DFT results

PBE+D3 predicts that the (010) surface of Cd2SnO4 (Pbam) (5.0 Å film) (remark: doubtful: it includes the strain energy of another functional's geometry) has a surface formation energy of 1.23 J/m^2.
WC predicts that the (0001) face of rhombohedral Sb (R-3m, No. 166) (11.0 Å thick layer) (remark: doubtful: it includes the strain energy of another functional's geometry) has a surface formation energy of 0.27 J/m^2.